DFT results

[MACE-MPA-0 (machine-learned potential)] AuCd₂GaO₄ (space group I4̄2m): E_form = -1.10 eV per atom
[r2SCAN+D3(BJ)] BiTaO₄ (bismuth orthotantalate) (space group I4₁/a) (remark: doubtful: it includes the strain energy of another functional's geometry): E_form = -2.39 eV per atom
[HSE06] Ti3NiCu8 (space group P-3m1): E_form = 0.07 eV per atom
[r²SCAN] CdBe2STe2 (space group C222): E_form = -0.32 eV per atom